Computed values

RbNaHg2Br6(11-20) surface [R-3], thickness t = 14.2 Å / HSE06 (remark: doubtful: the cells may differ in a second way, such as a distortion that only some of them made, so their differences needn't come from the stated change) / ionization potential 7.56 eV